Computed values

We ran HSE06 on P_Mo in free-standing monolayer 2H-MoTe2 (remark: such sites, shapes and spins missed their lab check) and found that its q_Bader(P), charge state -1 is -0.27 e, its nearest-neighbour P–Te distance in charge state -2 is 2.62 Å and its q_Bader(P), charge state -2 is -0.20 e.
When substitutional P on the Zn site in zinc telluride is calculated with r2SCAN+rVV10 (remark: this charge state isn't settled), the Bader charge on P for defect charge state q = -1 is -0.18 e.
We ran r2SCAN on substitutional P on the N site in YAl3N4 (Cm, no. 8) (ordered alloy, Wyckoff position 2a, coordinated by 4 Al at an average distance of 2.02 Å) (remark: this charge state isn't settled) and found that its Bader charge on P for defect charge state q = +3 is -0.40 e and its Bader charge on P for defect charge state q = +2 is -0.91 e.
When P at an interstitial site in alpha-tin monoxide is calculated with r2SCAN+rVV10, the Bader charge on P for defect charge state q = -1 is -1.09 e.
We ran r2SCAN on substitutional P on the O site in HZO (Cmmm, no. 65) (site 4g, first coordination shell of 1 Hf and 2 Zr, d_avg = 2.10 Å) and found that its Bader charge on P for defect charge state q = +5 is 2.33 e, its Bader charge on P for defect charge state q = +3 is 1.06 e and its Bader charge on P for defect charge state q = -1 is -1.41 e.
When substitutional P on the Zr site in zirconia (Pca21, no. 29) is calculated with r2SCAN, the Bader charge on P for defect charge state q = +1 is 3.86 e and the Bader charge on P for defect charge state q = -1 is 2.32 e.
We ran r2SCAN+rVV10 on substitutional P on the Mo site in 3R-molybdenum disulfide (R3m, no. 160) and found that its Bader charge on P for defect charge state q = 0 is 0.76 e and its Bader charge on P for defect charge state q = -1 is 0.77 e.
We ran r2SCAN+rVV10 on a neutral P atom on N's site in H-covered AlN(0001)-2×2 with N adatoms (lateral cell size 1.00 nm²) (remark: charges from the smooth valence density) and found that its Bader charge of the P atom (in an adatom's place) is -0.99 e, its Bader charge of the P atom (in the second atomic layer) is -2.19 e, its Bader charge of the P atom (in the fourth atomic layer) is -2.26 e and its Bader charge of the P atom (in the sixth atomic layer) is -2.27 e.
When P on O's site in Cu2O (Pn-3m) is calculated with r2SCAN, the Bader charge on P for defect charge state q = 0 is -0.42 e and the Bader charge on P for defect charge state q = -1 is -0.48 e.
When P at an interstitial site in magnesium oxide is calculated with r2SCAN (remark: the guest may have taken a host atom's site; this charge state isn't settled), the Bader charge on P for defect charge state q = -3 is -2.36 e.
When P on Ta's site in Ta3N5 (Cmcm) (on the 8f site with 6 N neighbours at a mean 2.09 Å) is calculated with r2SCAN (remark: this charge state isn't settled), the Bader charge on P for defect charge state q = +4 is 3.56 e, the Bader charge on P for defect charge state q = +3 is 3.58 e and the Bader charge on P for defect charge state q = 0 is 3.39 e.
When substitutional P on the N site in zinc-blende boron nitride is calculated with r2SCAN (remark: may be far off, from a poor partition), the Bader charge on P for defect charge state q = +1 is -1.39 e and the Bader charge on P for defect charge state q = 0 is -1.65 e.